- reactant complex (RC) of the protolysis Ta(OH)$_{3}$Cl$_{2}$(g) + H$_{2}$O(g) → Ta(OH)$_{4}$Cl(g) + HCl(g), singlet: ωB97X-D3(BJ) Ta-Cl internuclear distance for the bond broken in going from reactants to products 2.42 angstrom, Mayer bond order of the Ta–Cl bond broken in the reaction 0.91, H-O internuclear distance for the bond broken in going from reactants to products 0.97 angstrom, Mayer bond order of the H–O bond broken in the reaction 0.94, Ta–O distance (bond formed in the reaction) 2.33 angstrom, bond order (Mayer) of the Ta–O bond formed on going from reactants to products 0.36
- gas-phase reaction Ta(CH$_{3}$)$_{3}$Cl$_{2}$ + HCOOH → Ta(HCOO)(CH$_{3}$)$_{3}$Cl + HCl: ωB97X-D3(BJ) bond length r(Ta–Cl) (reactant 1, reacting bond) 2.33 angstrom, Mayer's bond order for the reacting tantalum-chlorine bond in the first-listed reactant 1.11, Hirshfeld atomic charge on tantalum in reactant 1 0.68 e, length of the reacting H–O bond in the second reactant 0.97 angstrom, Mayer bond order of the reacting H-O bond in the second reactant 0.95